DFT results

cadmium zinc oxide (CdZn₂O₃) [#8]
functional: RPBE
formation energy: -1.19 eV atom⁻¹

LuGaAlN3 [Imm2]
functional: MACE-MPA-0 (machine-learned potential)
formation energy: -0.98 eV atom⁻¹

Th-Pb compound Th₃Pb₂ [#127]
functional: r2SCAN+SOC
formation energy: -0.46 eV atom⁻¹

Cs4SnPCl3 [P-6m2]
functional: DFT (PBE)
formation energy: -1.23 eV atom⁻¹

B1 Mn1 N2 [#187]
functional: DFT (PBE)
remark: doubtful: it includes the strain energy of another functional's geometry
formation energy: 0.06 eV atom⁻¹

ordered Sc₀.₄In₀.₂Al₀.₄N [#139]
functional: MACE-MPA-0+D3(BJ) (machine-learned potential)
formation energy: -1.28 eV atom⁻¹

Mn-Fe-Sn compound MnFeSn₄ [#97]
functional: DFT (PBEsol)
formation energy: -0.02 eV atom⁻¹

HfTa2Nb2C5 [R-3m]
functional: PET-MAD-S 1.6 (machine-learned potential)
formation energy: -0.81 eV atom⁻¹

ordered Mg₀.₈Zn₀.₂O [#139]
functional: PW91
remark: doubtful: it includes the strain energy of another functional's geometry
formation energy: -2.53 eV atom⁻¹

Hg3 Se1 Te5 Zn3 [#156]
functional: MS2
remark: doubtful: it includes the strain energy of another functional's geometry
formation energy: -0.26 eV atom⁻¹

C1 In6 S1 [#187]
functional: DFT (PBEsol)
remark: doubtful: it includes the strain energy of another functional's geometry
formation energy: 0.51 eV atom⁻¹

Cd4 Hg2 S1 Te5 [#156]
functional: DFT-LDA
formation energy: -0.30 eV atom⁻¹

Pb3Si5C4Ge4 [Pm]
functional: r2SCAN meta-GGA
remark: doubtful: it includes the strain energy of another functional's geometry
formation energy: 0.49 eV atom⁻¹

TaNbN2 [Pmma]
functional: DFT (PBE)
formation energy: -1.11 eV atom⁻¹

K4BeP2 [R-3m]
functional: DFT (PBEsol)
formation energy: -0.36 eV atom⁻¹

magnesium rhenium arsenide (MgReAs₂) [#160]
functional: rev-vdW-DF2
formation energy: 0.36 eV atom⁻¹